Simulation summary

Formula	Space group	Case	experiment	Theory	Result
Nb3MoCo12	P4/mmm	-	-	SevenNet-0 (machine-learned potential)	lowest optical phonon at the zone centre (negative if imaginary) 87.81 cm⁻¹
BiAlSe2Te	R3m	-	-	PET-MAD-S 1.6+D3(BJ) (machine-learned potential)	lowest optical phonon at the zone centre (negative if imaginary) 34.71 cm⁻¹
ZnO	F-43m	-1.5% biaxial strain in the (110) plane	-	GGA-PBEsol	lowest optical phonon at the zone centre (negative if imaginary) 390.1 cm⁻¹
ordered Mg0.5Zn0.5O	P3m1	+1.5% biaxial strain in the (0001) plane	-	MACE-MPA-0 (machine-learned potential)	lowest optical phonon at the zone centre (negative if imaginary) 130.5 cm⁻¹
CdCl2-type NiCl2	R-3m	-3% biaxial strain in the (0001) plane	-	PBE+D3(BJ)	lowest optical phonon at the zone centre (negative if imaginary) 171.9 cm⁻¹
Sn3Si5	P-43m	-	-	PET-OMat-S (machine-learned potential)	lowest optical phonon at the zone centre (negative if imaginary) 67.36 cm⁻¹
BaSi2	P6/mmm	-	-	RPBE	lowest optical phonon at the zone centre (negative if imaginary) -37.67 cm⁻¹
wurtzite AlP	P63mc	-	AlP (cubic, F-43m): electronic permittivity 7.4	GGA-PBEsol	lowest optical phonon at the zone centre (negative if imaginary) 97.85 cm⁻¹; mean electronic relative permittivity 8.409
BN	-	two-dimensional structure	-	GGA-PBE	lowest optical phonon at the zone centre (negative if imaginary) 800.1 cm⁻¹
Al7P4As3	Cm	-	-	GFN1-xTB (tight binding)	lowest optical phonon at the zone centre (negative if imaginary) 64.02 cm⁻¹
ordered GeTe0.5Se0.5	P4/mmm	-	-	rev-vdW-DF2	lowest optical phonon at the zone centre (negative if imaginary) -112.2 cm⁻¹
Ba2NI	R-3m	-	-	GGA-PBE	lowest optical phonon at the zone centre (negative if imaginary) 45.82 cm⁻¹